First-principles data

According to r²SCAN, the (102) surface of Hg3ZnSe4 (space group I-42m) has a surface energy of 0.24 J/m².
According to r²SCAN, the (01-12) surface of anti-CdI2-type Ti2O (space group P-3m1) has a surface energy of 2.00 J/m².
According to r²SCAN, the (3-1-21) surface of Ba12SrAu7 (space group R-3) has a surface energy of 0.37 J/m².
According to r²SCAN, the (111) surface of insizwaite (PtBi2) has a surface energy of 0.71 J/m².
At the r²SCAN level, the (011) surface of Y2NiInSn5 (space group Amm2) (no spin) shows a surface energy of 0.90 J/m².
At the GGA-PBEsol level, the (111) surface of triclinic Sr3CuZr4(AsO4)8 (space group P1, triclinic) (remark: perhaps lowered by a distortion) shows a surface energy of 0.48 J/m².
According to r2SCAN+rVV10, the (012) surface of monoclinic CrP2O7 (space group P21, monoclinic) (remark: may be polar) has a surface energy of 1.06 J/m².
At the r2SCAN+rVV10 level, the (100) surface of Li2InBi (space group Fm-3m) shows a surface energy of 0.52 J/m².
According to GGA-PBEsol, the (40-3) surface of monoclinic Ti10O13 (space group C2/m, monoclinic) has a surface energy of 1.18 J/m².
According to r2SCAN+rVV10, the (201) surface of tetragonal TlCuTe (space group P4/nmm, tetragonal) (remark: perhaps lowered by a distortion) has a surface energy of 0.25 J/m².
According to r2SCAN+rVV10, the (111) surface of orthorhombic C3S2 (space group Cmce, orthorhombic) has a surface energy of 0.11 J/m².
At the r2SCAN+rVV10 level, the (11-21) surface of trigonal ordered CdSe0.8S0.2 (space group P3m1, trigonal) shows a surface energy of 0.51 J/m².
According to r2SCAN+rVV10, the (111) surface of cubic ThRu3C (space group Pm-3m, cubic) has a surface energy of 2.46 J/m².
At the r²SCAN level, the (10-10) surface of trigonal TiMnAs2 (space group P-3m1, trigonal) shows a surface energy of 1.07 J/m².
At the r²SCAN level, the (211) surface of tetragonal Al2SiS (space group I-42d, tetragonal) shows a surface energy of 0.90 J/m².
At the r²SCAN level, the (010) surface of orthorhombic Ni2Co3O8 (space group Imm2, orthorhombic) shows a surface energy of 1.43 J/m².